Calculated properties

r2SCAN meta-GGA gives RhBiAs (P21/c) a Rh 4d electron count per atom (filled states) of 8.3, a band center ε_4d − EF of occupied Rh states of -3.01 eV, a Bi 6s electron count per atom (filled states) of 1.8, a band center ε_6s − EF of occupied Bi states of -11.06 eV, a Bi 6p electron count per atom (filled states) of 3.0 and a band center ε_6p − EF of occupied Bi states of -3.07 eV.